Calculated properties

CuC6O4N6H4 in P21/c, (021) surface / r2SCAN+rVV10 / specific surface energy: 0.23 J/m^2
HfMoZn4 in F-43m, (111) surface / r2SCAN meta-GGA / specific surface energy: 1.89 J/m^2